AM05 predicts that SnGe [P63/mmc] (remark: doubtful: it includes the strain energy of another functional's geometry) has an E_f of 0.17 eV/atom.
LDA predicts that Cl6CsNaRbY [F-43m] (-0.8% equibiaxial strain in (001)) (remark: doubtful) has an orientationally averaged effective hole mass (harmonic average) of 1.642 m₀.
HSE06 gives ordered CdHf0.5Zr0.5N2 [Imma] (ordered Imma structure with 46% unlike-atom pairs) a calculated band-gap energy of 2.31 eV.
r²SCAN+D3(BJ) predicts that C6H11NO2 [P-1] (remark: doubtful) has an orientationally averaged effective hole mass (harmonic average) of 4.131 m₀.
PBEsol gives Na4K2I5Cl [C2/m] a mean atomic volume of 34.1 Å^3/atom.
MACE-MPA-0 (machine-learned potential) gives In2La2Lu2O [I4/mmm] an E_f of -1.18 eV/atom.
PBEsol+SOC gives LaCuSb2O7Cl [P4/mmm] (at 12 GPa) a maximum site-projected spin moment of 0.508 μ_B and a largest magnitude of the atomic orbital moment μL of 0.033 μ_B.
MACE-MPA-0 (machine-learned potential) predicts that Pb3S2Se4Zn3 [Cm] has an E_f of -0.54 eV/atom.
PBEsol gives Cd2Hg4S3Se3 [P3m1] (+3.6% biaxial strain in the (0001) plane, other dimensions held) a calculated band-gap energy of 0.00 eV.
r2SCAN gives Pt4B [R-3m] a density of electronic states g(E) within roughly 0.2 eV on either side of the Fermi level of 0.605 states/eV per atom.
SevenNet-0 (machine-learned potential) predicts that LiRhSbSc [F-43m] has an E_f of -0.83 eV/atom.
MS0 gives Mg2MnIBr5 [Cm] (spins alternating (110) planes) a magnetic moment of 0.00 Bohr magnetons per atom.
TM predicts that CaPb4S5 [I4/m] has an orientationally averaged effective hole mass (harmonic average) of 0.369 m₀ and a median photon energy of the optical transitions of 3.459 eV.
r2SCAN predicts that Y5As4Te [Immm] (on the lattice of Sc5As4Te) has a mean nearest-neighbour distance of 2.738 Å and a mean Y-site bond distance (CN = 6) of 2.785 Å.
r2SCAN predicts that Al3Zr2 [Fdd2] has a mean atomic volume of 18.6 Å^3/atom.
AM05 gives ordered Ta0.5Nb0.5CoAl2 [P-4m2] an E_f of -0.22 eV/atom.
PBEsol gives Co2CrSe4 [C2/m] a mean atomic volume of 16.0 Å^3/atom.
r2SCAN predicts that Al2Ti [I41/amd] (+3% equibiaxial strain in (001)) has a calculated band-gap energy of 0.00 eV.
PET-OMat-S (machine-learned potential) predicts that CoFePdV [Pmmm] (remark: without LO-TO splitting) has an ω_max(Γ) of 249 cm^-1.
r2SCAN gives Cl2NiO2Sr2 [I4/mmm] (AFM, alternating (101) planes) a calculated band-gap energy of 0.00 eV.
rev-vdW-DF2 predicts that ordered Hf0.5Zr0.5SnSe4 [P-1] (remark: doubtful: it includes the strain energy of another functional's geometry) has an E_f of -0.77 eV/atom.
PBEsol gives Bi2Fe [I4/mcm] (parallel spins) a magnetic moment of 0.77 Bohr magnetons per atom.
PBEsol predicts that Fe2Sb3 [R-3c] has a magnetic moment of 0.19 Bohr magnetons per atom.
PET-OMat-S (machine-learned potential) gives ordered Mg0.5Zn0.5S0.75Te0.25 [Pmmm] (remark: without LO-TO splitting) an ω_max(Γ) of 296 cm^-1.
EAM (force field) predicts that Co12TaTi3 [Immm] (at 1.5 GPa) (remark: doubtful: it relaxed to a cell whose proportions differ from the given one's by over 8%) has a mean atomic volume of 12.5 Å^3/atom.
PET-OMat-S (machine-learned potential) predicts that Hg2Pb3SSe4 [R3m] has a lowest optical phonon frequency at Γ (imaginary shown as negative) of -44.70 cm^-1.
HISS gives Ti2PtS6 [C2/m] (at 6 GPa) an electron effective mass of 0.46 m₀.
vdW-DF-cx predicts that AuCdY4Zn2 [Pmm2] has a density of electronic states g(E) within roughly 0.2 eV on either side of the Fermi level of 0.903 states/eV per atom.
PBEsol gives MnPd4Zr3 [P4/mmm] (in the Ti3MnPd4 lattice) a density of electronic states g(E) within roughly 0.2 eV on either side of the Fermi level of 0.596 states/eV per atom.
r2SCAN predicts that ordered Mg0.5Zn0.5O [P3m1] (uniaxial [11-20] strain of -3%) has an E_strained − E_unstrained of 4.453 meV per atom and a σ (uniaxial, tension positive) of -4.002 GPa.
rev-vdW-DF2 predicts that Al3As2B5N6 [Pmm2] has a lattice constant a of 2.822 Å, a unit-cell parameter b of 6.214 Å, a lattice parameter c of 11.80 Å, a calculated density of 2.960 g/cm3 and a mean nearest-neighbour distance of 1.612 Å.
PBEsol+SOC gives bcc Fe [Im-3m] (spins up-up-down) a magnetic moment of 0.72 Bohr magnetons per atom. Experimentally, Fe (Im-3m) has a saturation moment per atom of 2.22 μB (from saturation magnetisation).